Calculated properties

1. NO on Se's site in free-standing monolayer 2H-WSe2: r2SCAN+rVV10 most stable charge with Fermi level in mid gap 0.00 e
2. amorphous 1:1:2 indium-gallium-zinc oxide, O atom (bonded to 2 Ga and 1 Zn; 3.21 Å from the defect) at an O vacancy (charge +2; the missing O was bonded to 2 In and 2 Zn; nearest metals Zn at 1.7 Å, In at 2.6 Å, Ga at 3.0 Å, Zn at 3.1 Å and Zn at 3.2 Å): HSE06 on r2SCAN geometries (remark: such values missed their lab check; a learned potential made the glass; includes a lasting rearrangement of the glass) quadrupole coupling C_Q of ¹⁷O 4.92 MHz
3. isolated neutral Sn–Os atom pair, energy: CM frame, scattering: classical, potential: repulsive part, state: lowest found: scalar-relativistic PBE0 (remark: not checked against measurements) momentum-transfer cross section (at 100 eV) 5.58 Å², momentum-transfer cross section (at 300 eV) 3.65 Å², momentum-transfer cross section (at 1000 eV) 2.10 Å², momentum-transfer cross section (at 3000 eV) 1.19 Å²
4. the gas-phase dissociation Ir(PMe3) → Ir + PMe3: B2GP-PLYP-D3(BJ)//ωB97X-D3(BJ) (remark: not checked against measurements; includes a large, rough spin-orbit shift) bond dissociation energy at 0 K 3.02 eV
5. gas-phase reaction SnH3(SMe) → SnH2 + MeSH: r2SCAN-D4//PBE0-D3(BJ) (remark: not checked against measurements) activation enthalpy at 298 K (one step) 152.0 kJ/mol
6. the gas-phase dissociative ionization e⁻ + CHF2OCH3 → CHF2 + OCH3⁺ (rearranged) + 2 e⁻, parent molecule: difluoromethyl methyl ether: B2GP-PLYP-D3(BJ)//ωB97X-D3(BJ) (remark: this method's mean absolute error is over its lab check's limit) thermochemical threshold energy at 0 K 11.39 eV
7. aqueous conversion of [AlF5(H2O)]²⁻ (octahedral, singlet) to [AlF5]²⁻ (trigonal bipyramidal, singlet), balancing H2O in the liquid state: LC-ωPBE-D3(BJ)/SMD//B3LYP-D4 with no outer waters (remark: not checked against measurements) standard Gibbs energy change at 25 °C -21.7 kJ/mol
8. ordinary bond between two Si atoms near the boundary between SiO2 and Si0.5Ge0.5(001) epitaxially strained to Si, 1.6 Å into the Si0.5Ge0.5 from interface 1, at a site bonded to 1 Ge + 1 O + 2 Si: HSE06 (remark: one site in one model; this method missed its lab check) isotropic Si-29 hyperfine coupling of the atom with the most spin (charge state +1) -301.4 MHz
9. 2×1-reconstructed Si(100) with both atoms of each dimer terminated by one H apiece, reaction AcOH → C2H4O2* (in which the surface's Si-Si bond parts; AcOH = acetic acid), 1.18 nm² surface unit cell, gas-phase pressure of 10 Pa: transition-state theory on r2SCAN+rVV10 (remark: this method missed its lab check on sticking probabilities; with estimated vibrations) log10 of the prefactor of the reaction from the adsorbed state in s⁻¹ (250 °C) 11.8, log10 of the rate constant of the reaction from the adsorbed state in s⁻¹ (250 °C) -3.0
10. bare Cu(111) slab, reaction HfCl4 → HfCl3* + Cl* at a full inhibitor layer of diethyl sulfide (bound by Et2S → C4H9S* + ½ H2; 2.7 per nm²), supercell area of 1.48 nm²: r2SCAN+rVV10 (remark: not checked against measurements; the inhibitors move aside, over an unknown barrier) reaction energy (from the separated reactants to the adsorbed products) -0.99 eV
11. Pt2In3 in P-3m1, r2SCAN structure: r2SCAN with spin–orbit coupling + Boltzmann transport with a constant relaxation time (remark: the same calculation in r2SCAN missed its lab check on Hall coefficients for a constant mean free path) ordinary weak-field Hall coefficient at 295 K (negative if electron-like) (field along a) 5.26 ×10⁻¹⁰ m³/C, ordinary weak-field Hall coefficient at 295 K (negative if electron-like) (field along c) 5.55 ×10⁻¹⁰ m³/C, ordinary weak-field Hall coefficient at 295 K (negative if electron-like) (averaged over directions) 5.36 ×10⁻¹⁰ m³/C
12. gallium mononitride (GaN), vacancy-assisted diffusion of substitutional Y on Ga sites, path: the lowest for long-range travel within one plane, charge -3: HSE06 (remark: a rival form or path lies close; not checked against measurements) lowest principal value of the saddle's elastic dipole less the ground state's orientation average (positive if it expands the crystal) -4.0 eV, middle principal value of the saddle's elastic dipole less the ground state's orientation average (positive if it expands the crystal) 7.7 eV, highest principal value of the saddle's elastic dipole less the ground state's orientation average (positive if it expands the crystal) 12.2 eV